First-principles data

Task: estimate the r2SCAN meta-GGA result for Li2Ag4P6O18·2H2O (P-1).
Answer: 4d-projected electron count per Ag site in the occupied bands 9.9, VBM-referenced center of mass of the occupied Ag 4d partial DOS -1.25 eV, 1s-projected electron count per H site in the occupied bands 0.3, VBM-referenced center of mass of the occupied H 1s partial DOS -7.81 eV, 3p-projected electron count per P site in the occupied bands 1.1 and VBM-referenced center of mass of the occupied P 3p partial DOS -6.60 eV

Q: What does r2SCAN+U give for CuY2B4O10 (P21/c)?
A: The fully spin-polarised energy range at the top of the valence band is 0.11 eV and the onset of opposite-spin states above the bottom of the conduction band is 3.25 eV.

Task: estimate the r2SCAN meta-GGA result for Pd6Ge2Si (P-62m).
Answer: principal EFG component Vzz at the Ge site 7.25 ×10²¹ V/m², asymmetry parameter of the electric field gradient at Ge 0.00, magnitude of the Ge quadrupole coupling constant 34.4 MHz, highest Ge NQR frequency 5.73 MHz, principal EFG component Vzz at the Si site -0.51 ×10²¹ V/m² and asymmetry parameter of the electric field gradient at Si 0.00

Q: What does r2SCAN meta-GGA give for Sn2Ni3Y (P-62m)?
A: The PDOS(EF) of yttrium 4d orbitals per eV per atom of Y is 0.75, the PDOS(EF) of nickel 3d orbitals per eV per atom of Ni is 0.62, the PDOS(EF) of tin 5s orbitals per eV per atom of Sn is 0.031 and the PDOS(EF) of tin 5p orbitals per eV per atom of Sn is 0.36.

Task: estimate the r2SCAN+U result for CaFe3Si2O9H (Pnma).
Answer: energy offset ΔE to the next same-spin valence band 0.00 eV

Q: What does r2SCAN meta-GGA give for SnZrS2 (R-3m)?
A: The nearest-neighbour bond length d(Zr–S) is 2.57 Å and the nearest-neighbour bond length d(Sn–S) is 2.84 Å.

Q: What does r2SCAN meta-GGA give for IrNi4Y2Ge3 (P-4m2) (remark: metallic, and in good metals electrons carry most of the heat)?
A: The Pugh's ductility index (B/G) is 3.45, the longitudinal elastic wave velocity (vl) is 4.85 km s⁻¹, the shear wave velocity is 2.22 km s⁻¹, the average speed of sound is 2.50 km s⁻¹, the TD is 297 K and the minimum phonon thermal conductivity is 0.82 W/mK.

Q: What does r2SCAN + spin-orbit coupling give for MoPa2O6 (I4/mmm)?
A: The valence-band spin splitting is 0.00 meV, the coefficient α of the SOC-induced valence-band spin splitting is 0.00 eV Å, the spin splitting of the conduction band is 0.00 meV and the conduction-band spin-splitting coefficient α is 0.00 eV Å.